formula & symmetry & experiment & theory & remark & result \\
\hline
Ag7Cd4ZnGe4S16 & P1 & - & r²SCANh & - & maximum atomic magnetic moment μ$_{max}$ 0.13 Bohr magnetons; magnetic polarization J 0.01 T \\
cubic V$_{2}$TiO$_{4}$ & Fd$\bar{3}$m, cubic & - & r²SCAN+U & - & maximum atomic magnetic moment μ$_{max}$ 2.13 Bohr magnetons; magnetic polarization J 0.00 T; energy of the lowest non-ferromagnetic order relative to the ferromagnetic state -210 meV per magnetic atom \\
orthorhombic MgSc$_{2}$ & Cmcm, orthorhombic & - & r²SCAN+rVV10 & the magnetic order is undecided & maximum atomic magnetic moment μ$_{max}$ 0.32 Bohr magnetons; magnetic polarization J 0.17 T; absolute value of the spin polarization at E$_{F}$ 9 %; energy of the lowest non-ferromagnetic order relative to the ferromagnetic state 2 meV per magnetic atom \\
hexagonal CrSc$_{7}$B$_{16}$ & P6/mmm, hexagonal & - & r2SCAN & the magnetic order is undecided & maximum atomic magnetic moment μ$_{max}$ 1.78 Bohr magnetons; magnetic polarization J 0.06 T; absolute value of the spin polarization at E$_{F}$ 12 %; energy of the lowest non-ferromagnetic order relative to the ferromagnetic state -8 meV per magnetic atom \\
triclinic Mo$_{15}$LaCa$_{16}$O$_{48}$ & P1, triclinic & - & r²SCAN+U & - & maximum atomic magnetic moment μ$_{max}$ 1.12 Bohr magnetons; magnetic polarization J 0.06 T; energy of the lowest non-ferromagnetic order relative to the ferromagnetic state -37 meV per magnetic atom \\
Pd4Ag & R-3m & - & r2SCAN & the magnetic order is undecided & maximum atomic magnetic moment μ$_{max}$ 0.42 Bohr magnetons; magnetic polarization J 0.19 T; absolute value of the spin polarization at E$_{F}$ 70 %; energy of the lowest non-ferromagnetic order relative to the ferromagnetic state 0.0 meV per magnetic atom \\
In5Se8 & F-43m & - & r²SCAN+rVV10 & the magnetic order is undecided & maximum atomic magnetic moment μ$_{max}$ 0.07 Bohr magnetons; magnetic polarization J 0.02 T; absolute value of the spin polarization at E$_{F}$ 21 % \\
CsCl-type CoZr & - & - & r2SCAN & - & maximum atomic magnetic moment μ$_{max}$ 1.50 Bohr magnetons; magnetic polarization J 0.35 T; absolute value of the spin polarization at E$_{F}$ 56 %; energy of the lowest non-ferromagnetic order relative to the ferromagnetic state 17 meV per magnetic atom \\
cubic SnLa$_{3}$ & Pm$\bar{3}$m, cubic & - & r2SCAN & the magnetic order is undecided & maximum atomic magnetic moment μ$_{max}$ 0.18 Bohr magnetons; magnetic polarization J 0.07 T; absolute value of the spin polarization at E$_{F}$ 8 %; energy of the lowest non-ferromagnetic order relative to the ferromagnetic state 2 meV per magnetic atom \\
tetragonal CdCo$_{4}$ & I4/m, tetragonal & - & r2SCAN & - & maximum atomic magnetic moment μ$_{max}$ 2.02 Bohr magnetons; magnetic polarization J 1.40 T; absolute value of the spin polarization at E$_{F}$ 65 %; energy of the lowest non-ferromagnetic order relative to the ferromagnetic state 68 meV per magnetic atom \\
monoclinic GaFe$_{6}$ & C2/m, monoclinic & - & r2SCAN & - & maximum atomic magnetic moment μ$_{max}$ 2.71 Bohr magnetons; magnetic polarization J 2.13 T; absolute value of the spin polarization at E$_{F}$ 32 %; energy of the lowest non-ferromagnetic order relative to the ferromagnetic state 108 meV per magnetic atom \\
Cu3Cl4 & I-42m & - & r2SCAN & - & maximum atomic magnetic moment μ$_{max}$ 0.25 Bohr magnetons; magnetic polarization J 0.08 T; absolute value of the spin polarization at E$_{F}$ 84 %; energy of the lowest non-ferromagnetic order relative to the ferromagnetic state 4 meV per magnetic atom \\
monoclinic CrBF$_{5}$ & C2/c, monoclinic & - & r2SCAN & the magnetic order is undecided & maximum atomic magnetic moment μ$_{max}$ 3.08 Bohr magnetons; magnetic polarization J 0.49 T; energy of the lowest non-ferromagnetic order relative to the ferromagnetic state 1 meV per magnetic atom \\
rhombohedral Al$_{36}$CoTi$_{36}$Zr$_{35}$ & R$\bar{3}$m, rhombohedral & - & r2SCAN & the magnetic order is undecided & maximum atomic magnetic moment μ$_{max}$ 1.91 Bohr magnetons; magnetic polarization J 0.01 T; absolute value of the spin polarization at E$_{F}$ 2 % \\
τ-Co$_{20}$Ti$_{3}$B$_{6}$ & - & Co20Ti3B6 (phase not stated): saturation moment per atom = 0.469 μB (4.2 K, at 1.8 T) & PBEsol & - & maximum atomic magnetic moment μ$_{max}$ 1.02 Bohr magnetons; magnetic polarization J 0.62 T; absolute value of the spin polarization at E$_{F}$ 62 %; energy of the lowest non-ferromagnetic order relative to the ferromagnetic state 26 meV per magnetic atom \\
orthorhombic ZnCu$_{7}$Sr$_{8}$F$_{32}$ & Immm, orthorhombic & - & r²SCAN+U & the magnetic order is undecided & maximum atomic magnetic moment μ$_{max}$ 0.79 Bohr magnetons; magnetic polarization J 0.02 T; energy of the lowest non-ferromagnetic order relative to the ferromagnetic state -1 meV per magnetic atom \\
orthorhombic PtNb & Pmma, orthorhombic & - & r2SCAN & - & maximum atomic magnetic moment μ$_{max}$ 0.39 Bohr magnetons; magnetic polarization J 0.00 T; absolute value of the spin polarization at E$_{F}$ 0.00 %; energy of the lowest non-ferromagnetic order relative to the ferromagnetic state -5 meV per magnetic atom \\
cubic Mn$_{3}$Li$_{2}$F$_{8}$ & P4$_{3}$32, cubic & - & r²SCAN+U & the magnetic order is undecided & maximum atomic magnetic moment μ$_{max}$ 4.21 Bohr magnetons; magnetic polarization J 1.10 T; energy of the lowest non-ferromagnetic order relative to the ferromagnetic state 0.0 meV per magnetic atom \\
cubic CuFe$_{31}$ & Fm$\bar{3}$m, cubic & - & r2SCAN & - & maximum atomic magnetic moment μ$_{max}$ 2.84 Bohr magnetons; magnetic polarization J 2.55 T; absolute value of the spin polarization at E$_{F}$ 71 %; energy of the lowest non-ferromagnetic order relative to the ferromagnetic state 33 meV per magnetic atom \\
Co3V2O8 & Cmce & - & r2SCAN & - & maximum atomic magnetic moment μ$_{max}$ 2.52 Bohr magnetons; magnetic polarization J 0.00 T; energy of the lowest non-ferromagnetic order relative to the ferromagnetic state -39 meV per magnetic atom \\
orthorhombic Co$_{3}$Mn$_{5}$ & Cmmm, orthorhombic & - & OFR2 & - & maximum atomic magnetic moment μ$_{max}$ 2.50 Bohr magnetons; magnetic polarization J 0.18 T; absolute value of the spin polarization at E$_{F}$ 9 % \\
tetragonal Ge$_{7}$TaTe$_{16}$ & I$\bar{4}$, tetragonal & - & r²SCAN+rVV10 & - & maximum atomic magnetic moment μ$_{max}$ 0.35 Bohr magnetons; magnetic polarization J 0.00 T; energy of the lowest non-ferromagnetic order relative to the ferromagnetic state -14 meV per magnetic atom \\
tetragonal BaGdCuO$_{5}$B & P4bm, tetragonal & - & r2SCAN & the magnetic order is undecided & maximum atomic magnetic moment μ$_{max}$ 6.90 Bohr magnetons; magnetic polarization J 0.00 T; energy of the lowest non-ferromagnetic order relative to the ferromagnetic state -40 meV per magnetic atom \\
tetragonal Pd$_{8}$Np & I4/mmm, tetragonal & - & r2SCAN & the magnetic order is undecided & maximum atomic magnetic moment μ$_{max}$ 2.91 Bohr magnetons; magnetic polarization J 0.00 T; absolute value of the spin polarization at E$_{F}$ 0.00 %; energy of the lowest non-ferromagnetic order relative to the ferromagnetic state -2 meV per magnetic atom \\